Computed values

1. HF/RuAl(110) adsorption system with a bare substrate, coverage 1.00 per nm², reacted: split into F (on Al and Ru) and H (on Ru), 1 F-H bond opened: r2SCAN+rVV10 (remark: this method missed its lab check; other products may be lower) reactive adsorption energy from the gas (negative if exothermic) -1.82 eV
2. MeSO3H adsorbed on amorphous Al2O3 with 7.2 OH per nm², coverage 0.90 per nm², reacted: split into CH3SO3 (on Al) and H (on O), 1 O-H bond opened: RPBE-D3//r2SCAN+rVV10 (remark: not checked against measurements; one small patch, and a learned potential made the glass; the surface is metastable, as it has a lower form; other products may be lower) reactive adsorption energy from the gas (negative if exothermic) -1.89 eV
3. MeCHO adsorbed on Si(100)-(2×1), with one OH and one H on each dimer, and every OH on the same side of the row, coverage 0.85 per nm², reacted: its O on 1 Si, 1 of its C on 1 Si, inserted into a surface bond, and in the surface 1 Si-Si bond opened: r2SCAN+rVV10 (remark: not checked against measurements; other products may be lower) reactive adsorption energy from the gas (negative if exothermic) -1.79 eV
4. hydroxylated monoclinic HfO2(-111) (2.3 terminal OH and 2.3 bridging OH per nm²) with adsorbed SiCl2, coverage 0.76 per nm², reacted: split into SiCl (on Hf and O) and Cl (on Hf), 1 Si-Cl bond opened: r2SCAN+rVV10 (remark: not checked against measurements; other products may be lower) reactive adsorption energy from the gas (negative if exothermic) -3.16 eV